Calculated properties

rVV10 run on ordered Zr1.5Ti1.5Te2 (space group Amm2), +2% strain applied along the [100] axis finished: strain energy per atom = 4.567 meV atom⁻¹, longitudinal stress in uniaxial tension (+) or compression (−) = 2.947 GPa
HSE06 run on Ga2SbSe (space group P4/mmm) (remark: doubtful) finished: mean Fermi speed = 10.70 10⁵ m/s
HSE06 run on B2CSe (space group I-42d), in the unit cell of B2CS finished: theoretical band-gap energy = 1.5 eV
HSE06 run on cesium silver telluride Cs3AgTe (space group P63/m), -1.5% strain applied along the [0001] axis finished: volume = 50 A^3/atom
SCAN run on rubidium silver selenide RbAgSe (space group P63/mmc) finished: E_f = -0.8 eV per atom
r2SCAN+SOC run on Cu2ZnGeTe4 (space group I-4) finished: E_f = -0.2 eV per atom
PBEsol run on CsNaSeF6 (space group P312), +1% biaxial strain parallel to (0001) finished: volume = 20 A^3/atom
PBEsol run on Sc-Ag-Al compound Sc2AgAl (space group Cmcm) finished: E_f = -0.4 eV per atom
PBEsol run on Ru-Cu-Al compound RuCu3Al2 (space group Cmmm) finished: wavenumber of the lowest-lying optical phonon at the Brillouin zone centre (negative if imaginary) = 131.8 cm-1
PBEsol run on Rb2TeCl2Br4 (space group I4/m) finished: E_f = -1.2 eV per atom
PET-MAD-S 1.6 (machine-learned potential) run on Ca-Y-Ga compound Ca2YGa3 (space group P4/mmm) finished: wavenumber of the lowest-lying optical phonon at the Brillouin zone centre (negative if imaginary) = 81.85 cm-1
PBEsol run on SrCoO6Br (space group P312), +0.5% strain applied along the [0001] axis finished: wavenumber of the lowest-lying optical phonon at the Brillouin zone centre (negative if imaginary) = 122.3 cm-1